Mg/Mo co-substituted Pca2₁ ZrO₂ (Mg on 6.25% of cation sites, Mo on 6.25% of cation sites), zero external stress, one Zr₂₈Mg₂Mo₂O₆₄ SQS supercell, one domain, index 1 for the long axis and 3 for the polar axis, pointing along P relative to fluorite; r2SCAN+rVV10; clamped-ion piezoelectric coefficient e33 0.63 C/m²; ionic contribution to the piezoelectric coefficient e33 -2.59 C/m²; clamped-ion elastic stiffness C33 424 GPa
wurtzite ZnS with Cd on 50% of the cation sites, stress-free, one quasi-random Zn24Cd24S48 cell, single domain; r2SCAN+rVV10; clamped-ion piezoelectric coefficient e33 -0.69 C/m²; ionic contribution to the piezoelectric coefficient e33 1.07 C/m²; clamped-ion elastic stiffness C33 158 GPa